DFT (PBEsol) gives RbGeCl₃ in P2₁/m a mean bond length at the Ge site for 3-fold coordination of 2.329 Å.
DFT (PBEsol) gives Li4La4SiGe5 in Cm a mean bond length at the Ge site for 3-fold coordination of 2.573 Å and a mean bond length at the Si site for 3-fold coordination of 2.488 Å.